DFT results

Task: estimate the r2SCAN+rVV10 result for Fm-3m Pt(110) on Fd-3m La2Zr2O7(110) (remark: this method failed a lab check: work of separation).
Answer: work of separation 1.29 J/m²

Task: estimate the r2SCAN+rVV10 result for PdGa(110) [P2_13] on Ni3C(01-12) [R-3c].
Answer: work of separation 3.68 J/m², shortest distance across 2.26 Å and contact potential -0.16 eV

Q: What does DFT (r2SCAN) give for the largely disordered CrHf–a-ZrO2 interface (remark: a learned potential made the glass)?
A: The work function of the parted electrode is 3.704 eV and the unrelaxed work of separation is 4.974 J/m².

Task: estimate the DFT (r2SCAN) result for the Lu3Pd–a-HfO2 interface (remark: a learned potential made the glass; this method failed a lab check: effective work function on HfO₂).
Answer: effective work function 3.254 eV

Task: estimate the DFT (r2SCAN) result for Nb3Pb on GaN(0001).
Answer: interface energy 0.22 J/m²

Task: estimate the r2SCAN+rVV10 result for Pnma SrIn2O4(100) on P-3m1 Pd3P2S8(0001).
Answer: work of separation 0.30 J/m², shortest distance across 1.93 Å and interface dipole -1.82 eV

Task: estimate the r2SCAN with HSE06 band edges result for Sc3Nb on amorphous HfO2 (remark: a learned potential made the glass; doubtful).
Answer: hole barrier 4.527 eV

Q: What does r2SCAN+rVV10 give for LaScO3(100) [Pnma] on Al(110) [Fm-3m] (remark: this method missed its lab check)?
A: The static permittivity of the film's bulk crystal along the normal is 28.2 and the electronic permittivity of the film's bulk crystal along the normal is 4.65.

Task: estimate the r2SCAN+rVV10 with HSE06 band edges result for a V(110)/InTaO4(010) stack.
Answer: electron barrier 1.29 eV

Q: What does dielectric-dependent PBE0 give for a-Hf0.8Sc0.2O1.9 on GaN (remark: a learned potential made the glass)?
A: The computed insulator gap is 6.233 eV.

Task: estimate the dielectric-dependent PBE0 result for a-Ta0.8Zr0.2O2.4 on Si (remark: a learned potential made the glass; this method failed its lab check).
Answer: computed insulator gap 5.563 eV

Q: What does r2SCAN+rVV10 with HSE06 band edges give for the LaPd3(110) [Pm-3m]/Bi2O2Se(103) [I4/mmm] interface (remark: this method failed a lab check: a barrier's change between two metals on one substrate)?
A: The hole barrier is 1.53 eV.

Task: estimate the r2SCAN+rVV10 with HSE06 band edges result for a Ru(0001)/CdF2(111) stack.
Answer: electron barrier 0.63 eV

Q: What does r2SCAN+rVV10 with HSE06 band edges give for the Fe(110)/1L-SnS2 contact (remark: the sheet didn't stay whole; this method failed a lab check: a barrier's change between two contacts, against spectra)?
A: The electron barrier is 0.45 eV and the hole barrier is 2.013 eV.

Task: estimate the r2SCAN+rVV10 with HSE06 band edges result for the CdSnP2(100) [I-42d]/FeP2(101) [Pnnm] heterojunction.
Answer: valence offset (film less substrate) 0.27 eV and conduction offset (film less substrate) -0.14 eV

Task: estimate the r2SCAN with HSE06 band edges result for the Ru2Si/Si(001) interface, with segregated Mo (remark: this method failed its lab check).
Answer: electron barrier 0.73 eV and hole barrier 0.39 eV